Simulation summary

compound & case & functional & remark & result \\
\hline
IrSi(011) surface reaction cyclo[CCHCH2CH2CHCHCHCH]* → cyclo[CCHCH2CHCHCHCHCH]* + H* (silicon termination, unit cell with b < a < c) & - & optB88-vdW//rev-vdW-DF2 & not checked against measurements & reaction energy at infinite separation of the adsorbed species 0.26 eV \\
CH2CCH* dissociation to CH2CC* + H* at the (211) surface of iridium & - & RPBE//rev-vdW-DF2 & not checked against measurements & reaction energy at infinite separation of the adsorbed species -0.46 eV \\
ScCp2Cl dechlorination (ScCp2Cl* + Al(CH3)3* → ScCp2* + Al(CH3)3Cl*) over Al/Sc-terminated Al3Sc(111) & - & RPBE//rev-vdW-DF2 & this method puts whole depositions too far uphill; an adsorbate has partly split & reaction energy at infinite separation of the adsorbed species 0.72 eV \\
MoO2Cl_ads → MoOCl_ads + O_ads on silicon-terminated Mo5Si3(110) & - & optB88-vdW//rev-vdW-DF2 & this method puts whole depositions too far uphill & reaction energy at infinite separation of the adsorbed species -0.36 eV \\
hydroxylated β-Ga2O3(010) surface (5.8 terminal OH nm⁻², 5.8 bridging OH nm⁻²) & reaction O-H* + Sn(tBu)(NMe2)3 → O-Sn(tBu)(NMe2)2* + HNMe2 (first ligand exchange), 1.37 nm² supercell & HSE06-D3(BJ)//r²SCAN+rVV10 & not checked against measurements; other bonds change too & energy change on going from the separated reactants to the separated products -1.41 eV; energy of reaction from isolated reactants to adsorbed products, before any product desorbs -1.31 eV \\
CCCCC(a) → CCC(a) + C2(a), NiSi(111), Ni/Si termination & - & r²SCAN+rVV10//rev-vdW-DF2 & not checked against measurements; the surface itself rearranges & reaction energy at infinite separation of the adsorbed species -0.77 eV \\
the reaction AlClF2* → AlF2* + Cl* on Al-terminated Al3Ti(110) & - & optB88-vdW//rev-vdW-DF2 & this method puts whole depositions too far uphill & reaction energy at infinite separation of the adsorbed species 0.44 eV \\
amorphous SiO2 with 4.1 OH per nm² & reaction O-H* + HfCp(NMe2)3 → O-Hf(C5H5)(NMe2)2* + HNMe2 (HfCp(NMe2)3 = (cyclopentadienyl)tris(dimethylamido)hafnium) at a full inhibitor layer of 1,2,4-triazole (bound by triazole + OH* → C2H2N3* + H2O; 3.4 per nm²), 1.45 nm² cell & optB88-vdW//r²SCAN+rVV10 & not checked against measurements; one patch of a glass that a learned potential made; the slab has a lower form & ΔEr for non-interacting reactants going to non-interacting products -0.19 eV \\
cleavage of adsorbed cyclo[CH(SiI)CHCHCHCH] into adsorbed cyclopentadienyl and adsorbed SiI on the Si-terminated NbSi2(10-12) surface & - & r²SCAN+rVV10//rev-vdW-DF2 & not checked against measurements; a pose with a barely broken bond is lower & reaction energy at infinite separation of the adsorbed species -0.39 eV \\
the reaction Rh(cyclo[CH2CH2CHCHCH2CHCHCH])(acac)* → Rh(acac)* + cyclo[CH2CH2CHCHCH2CHCHCH]* on Rh(211) & acac: acetylacetonate & r²SCAN+rVV10//rev-vdW-DF2 & this method puts whole depositions too far uphill; the slab's lower magnetic state isn't used & reaction energy at infinite separation of the adsorbed species -0.24 eV \\
adsorbate-free amorphous InGaZnO4 & etch step *Ga + *OH + HBr(g) → *Ga-Br + H2O(g) (HBr turning OH into H2O, with its Br going to Ga; once the site has reacted with 1 HBr), 1.16 nm² supercell & RPBE//r²SCAN+rVV10 & not checked against measurements; one patch of a glass that a learned potential made; other bonds change too & reaction energy from the separated reactants to the separated products, at the best site found -0.85 eV \\
clean Ru(0001) & reaction RuO4 → RuO3* + O* at a full inhibitor layer of hexafluoroacetylacetone (enol) (bound by Hhfac → C5HO2F6* + ½ H2; 2.5 per nm²), surface cell area 1.57 nm² & rev-vdW-DF2//r²SCAN+rVV10 & not checked against measurements; other bonds change too & energy of the adsorbed products relative to the separated reactants -3.67 eV \\
slab of Si0.5Ge0.5(100) with OH and H bonded to the Si and Ge atoms of each dimer, respectively, on alternating sides of the row & etch step (*Ge)(*GeH)(*Si)Si(OH) + HF(g) + H2O(g) → (*Ge)(*GeH)SiF(OH) + *SiH + H2O(g) (HF breaking the Si-Si back bond, with H2O as the proton's relay), initial d(Si–O) = 1.66 Å, d(Si–Si) = 2.36 Å, d(Si–Ge) = 2.40 and 2.47 Å at the reacting Si, 2.36 Å bond cleaved, 1.22 nm² supercell & HSE06-D3(BJ)//r²SCAN+rVV10 with a ωB97M-V cluster correction & not checked against measurements; one random arrangement of the alloy; other bonds change too & ΣE(isolated products) − ΣE(isolated reactants) -1.08 eV; ΔE_rxn from isolated reactants to adsorbed products (before desorption) -1.55 eV; energy required to desorb the volatile reaction product 0.47 eV \\
amorphous Ta2O5 surface bearing 4.7 OH groups per nm² & reaction O-H* + AlMe2Cl → O-AlMeCl* + CH4 (first ligand exchange), 1.27 nm² supercell & rev-vdW-DF2//r²SCAN+rVV10 & not checked against measurements; one patch of a glass that a learned potential made & energy change on going from the separated reactants to the separated products -2.81 eV; reaction energy at the most stable site found, from separated reactants to separated products -3.21 eV; energy of reaction from isolated reactants to adsorbed products, before any product desorbs -2.16 eV \\
a-HfO2 with an OH site density of 6.7 sites/nm² & reaction O-H* + SiMe2(NMe2)2 → O-SiMe2(NMe2)* + HNMe2 (SiMe2(NMe2)2 = bis(dimethylamino)dimethylsilane), surface cell area 1.19 nm² & r²SCAN+rVV10 & not checked against measurements; one patch of a glass that a learned potential made; other bonds change too & ΔEr for non-interacting reactants going to non-interacting products -0.84 eV; reaction energy for desorption of the gaseous product 0.54 eV \\
CoH(PF2)(PF3)2(a) → CoH(PF3)2(a) + PF2(a), CoAl(110), Al/Co termination & - & RPBE//rev-vdW-DF2 & this method puts whole depositions too far uphill; the program warned about an electronic state & reaction energy at infinite separation of the adsorbed species -0.15 eV \\
CHCHCCCH(a) → CHCHC(a) + CHC(a), CoSi(100), Co/Si termination & - & RPBE//rev-vdW-DF2 & not checked against measurements & reaction energy at infinite separation of the adsorbed species 0.61 eV \\
the reaction CCCCC* → CCC* + C2* on Mo(110) & - & RPBE//rev-vdW-DF2 & not checked against measurements & reaction energy at infinite separation of the adsorbed species -0.88 eV \\
reaction RhCl(CO)2* + AlI2* → Rh(CO)2* + AlClI2* on the Al/Rh-terminated RhAl(110) surface & - & r²SCAN+rVV10//rev-vdW-DF2 & this method puts whole depositions too far uphill; a pose with a barely broken bond is lower & reaction energy at infinite separation of the adsorbed species -0.73 eV \\
elementary step NH2(ads) + O(ads) → NH(ads) + OH(ads) on tetragonal WSi2(112) with Si termination & - & optB88-vdW//rev-vdW-DF2 & not checked against measurements; the surface itself rearranges & reaction energy at infinite separation of the adsorbed species 0.09 eV \\
N(CH3)3 transfer from adsorbed AlH2(N(CH3)3) to the Cu(111) surface (leaving adsorbed AlH2) & - & r²SCAN+rVV10//rev-vdW-DF2 & this method puts whole depositions too far uphill & reaction energy at infinite separation of the adsorbed species 0.35 eV \\
reaction cyclo[CH2CH2CH2CH2CH2CH2]* → cyclo[CH2CH2CH2CH2CH2CH]* + H* on Al-terminated γ-TiAl(110) & - & optB88-vdW//rev-vdW-DF2 & not checked against measurements & reaction energy at infinite separation of the adsorbed species 0.23 eV \\
Si2N2O glass & reaction Si-O + NH3 → Si-NH2 + H-O of one molecule with one Si-O bond, at one 1.67 Å bond selected for a low product energy, attacked Si coordinated by 2 O and 2 N, leaving O by 2 Si, Si–O–Si angle 89° & r²SCAN+rVV10 & this method missed its lab check on reaction energies; a learned potential made the glass; other bonds change too & energy of reaction from the separated gas molecule and glass, negative when energetically favored -0.04 eV \\
reaction C6H6* → CHCHCHCHCHCH* on W(110) & - & RPBE//rev-vdW-DF2 & not checked against measurements & reaction energy at infinite separation of the adsorbed species -0.34 eV \\